Computed values

Crystal, Symmetry, Case, Method, Remark, Change in unrelaxed cleavage energy per W atom with respect to the pristine crystal [eV], Rigid-block cohesive strength estimated at the separation of maximum traction in r2SCAN [GPa], "Relative change in peak traction compared with the pure crystal, estimated at the r2SCAN peak opening [%]"
TiN, Fm-3m, "cleavage through a sheet of W on Ti sites in the (100) plane, 2.79 W per nm² or 1 per 4 primitive cells of the plane, neutral cell, cut between atomic planes 2.12 Å apart, with Ti and N outermost on both sides", PBEsol on rescaled r2SCAN geometries, not checked against measurements; may be of another magnetic state, 0.20, 35.6, 6.0